thermal ALD of Ir on Ir(111) from Ir(MeCp)(chd), then HI, then H2, doses: 10 Pa for 2 s then 100 Pa for 10 s then 100 Pa for 10 s, with 5 s purges, chd: 1,3-cyclohexadiene / a mean-field microkinetic model on optB88-vdW//rev-vdW-DF2 (worse than guessing on published processes) (remark: this model missed its lab check; the model has no sink for the precursor's carbon, so any that stays limits growth; self-limited growth, with solid C favoured) / net Ir growth per cycle (400 °C): 0.88 atoms/nm²
thermal ALD of IrSi on Si-terminated IrSi(011) (axes b < a < c) from IrF6, then SiH4, doses: 10 Pa for 2 s then 100 Pa for 10 s, with 5 s purges / a mean-field microkinetic model on rev-vdW-DF2 (worse than guessing on published processes) (remark: this model missed its lab check; saturation is unsure, as dense layers rebuild the surface; by-products leave only because the model's crowding weakens their binding; self-limited growth, off the film's composition; the amount may depend on the film's assumed reach) / net Ir growth per cycle (400 °C): 17 atoms/nm² / net Si growth per cycle (400 °C): 28 atoms/nm²